Calculated properties

With LAK ΔSCF on r2SCAN geometries, we obtain for InGaZnO₄ (amorphous, quench rate = 3 K/ps) (defect-free) (remark: such values missed their lab check; a learned potential made the glass) a change in the mean binding-energy difference O 1s less In 3d (relative to crystalline In2O3, highest of 7 quenched samples) of 0.20 eV, a between-sample variability (1 s.d.) of the shift in the mean O 1s binding energy referenced to In 3d, for 7 quenched samples of 0.07 eV, a change in the mean binding-energy difference O 1s less Zn 2p (relative to crystalline ZnO, mean over 7 quenched samples) of -0.32 eV, a change in the mean binding-energy difference O 1s less Zn 2p (relative to crystalline ZnO, lowest of 7 quenched samples) of -0.45 eV, a change in the mean binding-energy difference O 1s less Zn 2p (relative to crystalline ZnO, highest of 7 quenched samples) of -0.13 eV and a between-sample variability (1 s.d.) of the shift in the mean O 1s binding energy referenced to Zn 2p, for 7 quenched samples of 0.11 eV.
Calculations on amorphous In-Ga mixed oxide with a molar In-to-Ga ratio of 1:1 (pristine, quenched model 3) with r2SCAN ΔSCF (remark: such values missed their lab check; a learned potential made the glass) yield a change in mean BE(O 1s) − mean BE(In 3d) vs. crystalline In₂O₃ of 0.01 eV and a shift in the mean binding-energy separation (O 1s minus Ga 2p) with respect to crystalline β-Ga₂O₃ of -0.18 eV.
Calculations on a-InGaZnO (In:Ga:Zn = 1:1:4) (pristine, quenched model 1) with r2SCAN ΔSCF (remark: such values missed their lab check; a learned potential made the glass) yield a change in mean BE(O 1s) − mean BE(In 3d) vs. crystalline In₂O₃ of 0.14 eV, a shift in the mean binding-energy separation (O 1s minus Ga 2p) with respect to crystalline β-Ga₂O₃ of -0.17 eV and a change in mean BE(O 1s) − mean BE(Zn 2p) vs. crystalline ZnO of -0.37 eV.
Calculations on In₂O₃ in the amorphous phase (pristine, quenched model 3) with LAK ΔSCF on r2SCAN geometries (remark: such values missed their lab check; a learned potential made the glass) yield a change in mean BE(O 1s) − mean BE(In 3d) vs. crystalline In₂O₃ of -0.10 eV.
Calculations on a-InGaZnO (In:Ga:Zn = 1:3:2) (pristine, quenched model 5) with HSE06 ΔSCF on r2SCAN geometries (remark: such values missed their lab check; a learned potential made the glass) yield a change in mean BE(O 1s) − mean BE(In 3d) vs. crystalline In₂O₃ of 0.22 eV, a shift in the mean binding-energy separation (O 1s minus Ga 2p) with respect to crystalline β-Ga₂O₃ of -0.24 eV and a change in mean BE(O 1s) − mean BE(Zn 2p) vs. crystalline ZnO of -0.26 eV.
Calculations on a-InGaZnO (In:Ga:Zn = 2:2:1) (pristine, quenched model 2) with r2SCAN ΔSCF (remark: such values missed their lab check; a learned potential made the glass) yield a change in mean BE(O 1s) − mean BE(In 3d) vs. crystalline In₂O₃ of 0.11 eV, a shift in the mean binding-energy separation (O 1s minus Ga 2p) with respect to crystalline β-Ga₂O₃ of -0.29 eV and a change in mean BE(O 1s) − mean BE(Zn 2p) vs. crystalline ZnO of -0.22 eV.